DFT results

Task: estimate the r2SCAN with spin–orbit coupling result for RbK5O2Cl2 (space group Amm2).
Answer: valence-band spin splitting 0.00 meV and SOC-induced conduction-band spin splitting 0.00 meV

Task: estimate the r2SCAN with spin–orbit coupling result for Rb2Y2Te3S (space group P3m1, #156).
Answer: valence-band spin splitting 0.00 meV and SOC-induced conduction-band spin splitting 0.00 meV

Q: What does r2SCAN with spin–orbit coupling give for Cs2AgGa3F12 (space group R-3m, #166)?
A: The valence-band spin splitting is 0.00 meV, the valence-band spin-splitting strength α_v is 0.00 eV Å, the SOC-induced conduction-band spin splitting is 0.00 meV and the conduction-band spin-splitting coefficient α is 0.00 eV Å.

Task: estimate the r2SCAN with spin–orbit coupling result for NaCaP3O9 (space group P-1, #2).
Answer: valence-band spin splitting 0.00 meV, valence-band spin-splitting strength α_v 0.00 eV Å, SOC-induced conduction-band spin splitting 0.00 meV and conduction-band spin-splitting coefficient α 0.00 eV Å

Task: estimate the r2SCAN with spin–orbit coupling result for strontium lanthanum gallate (SrLaGaO4) (space group I4mm, #107).
Answer: valence-band spin splitting 49 meV and SOC-induced conduction-band spin splitting 0.00 meV

Task: estimate the r2SCAN with spin–orbit coupling result for moganite (SiO2) (space group C2/c).
Answer: valence-band spin splitting 0.00 meV, valence-band spin-splitting strength α_v 0.00 eV Å, SOC-induced conduction-band spin splitting 0.00 meV and conduction-band spin-splitting coefficient α 0.00 eV Å

Task: estimate the r2SCAN with spin–orbit coupling result for γ-SeO2 (space group Pmc21).
Answer: valence-band spin splitting 5 meV and SOC-induced conduction-band spin splitting 10 meV

Task: estimate the r2SCAN with spin–orbit coupling result for RbK2Mg2F7 (space group I4/mmm, #139).
Answer: valence-band spin splitting 0.00 meV, valence-band spin-splitting strength α_v 0.00 eV Å, SOC-induced conduction-band spin splitting 0.00 meV and conduction-band spin-splitting coefficient α 0.00 eV Å

Q: What does r2SCAN with spin–orbit coupling give for Rb2C3O3N3H (space group Cmcm, #63)?
A: The valence-band spin splitting is 0.00 meV, the valence-band spin-splitting strength α_v is 0.00 eV Å, the SOC-induced conduction-band spin splitting is 0.00 meV and the conduction-band spin-splitting coefficient α is 0.00 eV Å.

Q: What does r2SCAN with spin–orbit coupling give for Hg3H2As2O8 (space group C2/c)?
A: The valence-band spin splitting is 0.00 meV, the valence-band spin-splitting strength α_v is 0.00 eV Å, the SOC-induced conduction-band spin splitting is 0.00 meV and the conduction-band spin-splitting coefficient α is 0.00 eV Å.

Q: What does r2SCAN with spin–orbit coupling give for C22H17N (space group C2, #5)?
A: The valence-band spin splitting is 0.00 meV and the SOC-induced conduction-band spin splitting is 0.00 meV.

Task: estimate the r2SCAN with spin–orbit coupling result for ScGa2AlO6 (space group C2/c, #15).
Answer: valence-band spin splitting 0.00 meV, valence-band spin-splitting strength α_v 0.00 eV Å, SOC-induced conduction-band spin splitting 0.00 meV and conduction-band spin-splitting coefficient α 0.00 eV Å

Task: estimate the r2SCAN with spin–orbit coupling result for spinel zinc gallate.
Answer: valence-band spin splitting 0.00 meV, valence-band spin-splitting strength α_v 0.00 eV Å, SOC-induced conduction-band spin splitting 0.00 meV and conduction-band spin-splitting coefficient α 0.00 eV Å

Q: What does r2SCAN with spin–orbit coupling give for KSnVO5 (space group C2/c, #15)?
A: The valence-band spin splitting is 0.00 meV, the valence-band spin-splitting strength α_v is 0.00 eV Å, the SOC-induced conduction-band spin splitting is 0.00 meV and the conduction-band spin-splitting coefficient α is 0.00 eV Å.

Task: estimate the r2SCAN with spin–orbit coupling result for Y2CrO6 (space group C2/c, #15).
Answer: valence-band spin splitting 0.00 meV, valence-band spin-splitting strength α_v 0.00 eV Å, SOC-induced conduction-band spin splitting 0.00 meV and conduction-band spin-splitting coefficient α 0.00 eV Å

Task: estimate the r2SCAN with spin–orbit coupling result for Na3PtGa3O8 (space group R-3m, #166).
Answer: valence-band spin splitting 0.00 meV, valence-band spin-splitting strength α_v 0.00 eV Å, SOC-induced conduction-band spin splitting 0.00 meV and conduction-band spin-splitting coefficient α 0.00 eV Å

Task: estimate the r2SCAN with spin–orbit coupling result for Cs5K3Cl8 (space group R-3m, #166).
Answer: valence-band spin splitting 0.00 meV, valence-band spin-splitting strength α_v 0.00 eV Å, SOC-induced conduction-band spin splitting 0.00 meV and conduction-band spin-splitting coefficient α 0.00 eV Å

Q: What does r2SCAN with spin–orbit coupling give for Ag3As11 (space group Cm, #8)?
A: The valence-band spin splitting is 11 meV, the valence-band spin-splitting strength α_v is 0.20 eV Å, the SOC-induced conduction-band spin splitting is 0.00 meV and the conduction-band spin-splitting coefficient α is 0.12 eV Å.

Task: estimate the r2SCAN with spin–orbit coupling result for Zr2ON2 (space group P1).
Answer: valence-band spin splitting 17 meV and SOC-induced conduction-band spin splitting 0.00 meV

Q: What does r2SCAN with spin–orbit coupling give for RbLaSnS4 (space group P21/m, #11)?
A: The valence-band spin splitting is 0.00 meV, the valence-band spin-splitting strength α_v is 0.00 eV Å, the SOC-induced conduction-band spin splitting is 0.00 meV and the conduction-band spin-splitting coefficient α is 0.00 eV Å.

Q: What does r2SCAN with spin–orbit coupling give for YCd4O(BO3)3 (space group Cm, #8)?
A: The valence-band spin splitting is 1 meV, the valence-band spin-splitting strength α_v is 0.05 eV Å and the SOC-induced conduction-band spin splitting is 0.00 meV.

Task: estimate the r2SCAN with spin–orbit coupling result for AcH2F (space group P63/mmc, #194).
Answer: valence-band spin splitting 0.00 meV, valence-band spin-splitting strength α_v 0.00 eV Å, SOC-induced conduction-band spin splitting 0.00 meV and conduction-band spin-splitting coefficient α 0.00 eV Å

Q: What does r2SCAN with spin–orbit coupling give for Y2MgZrO6 (space group P21/c, #14)?
A: The valence-band spin splitting is 0.00 meV, the valence-band spin-splitting strength α_v is 0.00 eV Å, the SOC-induced conduction-band spin splitting is 0.00 meV and the conduction-band spin-splitting coefficient α is 0.00 eV Å.

Q: What does r2SCAN with spin–orbit coupling give for LuSc(BO3)2 (space group R-3, #148)?
A: The valence-band spin splitting is 0.00 meV, the valence-band spin-splitting strength α_v is 0.00 eV Å, the SOC-induced conduction-band spin splitting is 0.00 meV and the conduction-band spin-splitting coefficient α is 0.00 eV Å.

Q: What does r2SCAN with spin–orbit coupling give for Cs2SnBr2F4 (space group I4/mmm, #139)?
A: The valence-band spin splitting is 0.00 meV, the valence-band spin-splitting strength α_v is 0.00 eV Å, the SOC-induced conduction-band spin splitting is 0.00 meV and the conduction-band spin-splitting coefficient α is 0.00 eV Å.

Q: What does r2SCAN with spin–orbit coupling give for Na3CaB5O10 (space group P-1, #2)?
A: The valence-band spin splitting is 0.00 meV, the valence-band spin-splitting strength α_v is 0.00 eV Å, the SOC-induced conduction-band spin splitting is 0.00 meV and the conduction-band spin-splitting coefficient α is 0.00 eV Å.

Q: What does r2SCAN with spin–orbit coupling give for La2ZnO4 (space group Pnma, #62)?
A: The valence-band spin splitting is 0.00 meV, the valence-band spin-splitting strength α_v is 0.00 eV Å, the SOC-induced conduction-band spin splitting is 0.00 meV and the conduction-band spin-splitting coefficient α is 0.00 eV Å.

Q: What does r2SCAN with spin–orbit coupling give for Fr2NaGaCl6 (space group Fm-3m)?
A: The valence-band spin splitting is 0.00 meV, the valence-band spin-splitting strength α_v is 0.00 eV Å, the SOC-induced conduction-band spin splitting is 0.00 meV and the conduction-band spin-splitting coefficient α is 0.00 eV Å.

Q: What does r2SCAN with spin–orbit coupling give for ZrSnO4 (space group C2/c, #15)?
A: The valence-band spin splitting is 0.00 meV, the valence-band spin-splitting strength α_v is 0.00 eV Å, the SOC-induced conduction-band spin splitting is 0.00 meV and the conduction-band spin-splitting coefficient α is 0.00 eV Å.

Task: estimate the r2SCAN with spin–orbit coupling result for C26H28N6 (space group P-1, #2).
Answer: valence-band spin splitting 0.00 meV, valence-band spin-splitting strength α_v 0.00 eV Å, SOC-induced conduction-band spin splitting 0.00 meV and conduction-band spin-splitting coefficient α 0.00 eV Å

Task: estimate the r2SCAN with spin–orbit coupling result for SrRh2O4 (space group Pnma, #62).
Answer: valence-band spin splitting 0.00 meV, valence-band spin-splitting strength α_v 0.00 eV Å, SOC-induced conduction-band spin splitting 0.00 meV and conduction-band spin-splitting coefficient α 0.00 eV Å

Q: What does r2SCAN with spin–orbit coupling give for Rb2K2OAt2 (space group I4/mmm, #139)?
A: The valence-band spin splitting is 0.00 meV, the valence-band spin-splitting strength α_v is 0.00 eV Å, the SOC-induced conduction-band spin splitting is 0.00 meV and the conduction-band spin-splitting coefficient α is 0.00 eV Å.